Simulation summary

Formula & Space group & System & Theory & Remark & Result \\
\hline
TiPdZnAl & F-43m & (110) surface, 6.5 Å film & optB86b-vdW & - & D(E) averaged from about 0.2 eV below to about 0.2 eV above EF 0.728 states/eV per atom \\
monoclinic Zr2Ti3Ni2(1 1 0) slab & C2/m & t_film = 14.3 Å & vdW-DF3-opt2 & - & D(E) averaged from about 0.2 eV below to about 0.2 eV above EF 1.309 states/eV per atom \\
cubic TaMnFeSn & F-43m & - & PBEsol+SOC & doubtful: the gap is so narrow that the bands may be crossed or inverted & calculated band-gap energy 0.1 eV \\
tetragonal V8Pt(1 0 1) slab & I4/mmm & t_film = 8.6 Å & HSE & - & calculated band-gap energy 0.0 eV \\
monoclinic Ti2NbC & C2/m & - & r²SCAN & - & shortest interatomic distance 2.083 Å \\
In6P5As & Pm & S substituting for P (site 2 of 5), 1 in 10 & HSE & - & calculated width of the largest electronic gap close to EF 0.824 eV; calculated highest occupied to lowest unoccupied eigenvalue gap 0.000 eV \\
cubic PoSe3(0 0 1) slab & Im-3m & t_film = 11.7 Å & PET-MAD-S 1.6 (machine-learned potential) & - & E_surf 0.1 J/m2 \\
tetragonal Hf2Co6B & P4/mmm & Hf_Co^{×} center (13-fold site), 36-atom supercell, elemental reference states & GGA-PBEsol & - & energy of formation 0.4 eV \\
tetragonal RuPtNi2Al2 & P4mm & - & PET-OMat-S (machine-learned potential) & - & lowest Γ-point phonon frequency excluding acoustic modes (imaginary reported as negative) 103.8 1/cm \\
CaScZnGa & - & film, in (110) orientation,, ~7 Å thick & GGA-PBEsol & - & E_vac − EF 3.6 eV \\
tetragonal IrO2 & P42/mnm & Cu_Ir center, 1-in-16 replacement & N12 & - & D(E) averaged from about 0.4 eV below to about 0.4 eV above EF 0.574 states/eV per atom; net spin magnetic moment per cell 0.025 μB; highest spin moment of any atom 0.009 μB \\
ThCr2Si2-type SrCo2Si2(1 0 0) slab & - & t_film = 5.8 Å & HSE & - & E_vac − EF 3.6 eV \\
B2 RuSi & - & W_Si center, 1-in-16 replacement & MS-B86bl & doubtful: it includes the strain energy of another functional's geometry & energy of substitution 3.1 eV \\
orthorhombic Co2Ni3Al3 & Amm2 & - & EAM (force field) & doubtful: it relaxed to a cell whose proportions differ from the given one's by over 8% & VRH shear modulus G 75.03 GPa; polycrystalline Young's modulus (Hill) 197.1 GPa; frequency of the highest optical mode at Γ in the computed cell 409.0 1/cm; Co5Al3–Ni5Al3 mixing energy (Cmmm endmembers as reference) -21.16 meV/atom; isotropic Poisson ratio (VRH) 0.313; vL (polycrystal) 6.408 km s⁻¹ \\
trigonal Nb3WSi2C6 & P3m1 & Sn_Si center (site 1 of 2), 1-in-6 replacement & HSEsol & doubtful: the cell isn't fully relaxed & D(E) averaged from about 0.4 eV below to about 0.4 eV above EF 0.289 states/eV per atom \\
In3Ga2Te5 & C2/m & - & GGA-PBEsol & - & lowest Γ-point phonon frequency excluding acoustic modes (imaginary reported as negative) 35.83 1/cm \\
BaZn2Ge2O7 & Cmcm & - & r²SCAN & - & directional harmonic mean hole mass ⟨1/mh*⟩⁻¹ 2.889 m₀ \\
tetragonal MnFe3PtNi3(1 1 0) slab & P4mm & t_film = 7.3 Å & GGA-PBEsol & - & calculated band-gap energy 0.0 eV \\
RuIr2NiAl4 & P4mm & (110) surface, 8.4 Å film & r²SCAN+rVV10 & - & E_surf 2.5 J/m2 \\
AuAg8 & - & film, in (110) orientation,, thickness ≈ 12 Å, indexed as {100} in the underlying cubic cell, Cu substituted for the outermost Ag & HSE & - & calculated band-gap energy 0.0 eV \\
orthorhombic LaZn2In & Pmma & - & SevenNet-l3i5 (machine-learned potential) & - & volume per atom 23 A^3/atom \\
hexagonal Mo2Ga2C & P63/mmc & Ir_Mo center, 1-in-16 replacement & MACE-MPA-0 (machine-learned potential) & - & energy of substitution 0.9 eV \\
TaW6 & I4/mmm & (101) surface, 9.4 Å film & LDA & - & D(E) averaged from about 0.2 eV below to about 0.2 eV above EF 0.874 states/eV per atom \\
PtI3 & C2/c & Pd substituting for Pt (6-fold site), 1 in 8 & AK13 & - & calculated width of the largest electronic gap close to EF 0.573 eV; calculated highest occupied to lowest unoccupied eigenvalue gap 0.573 eV \\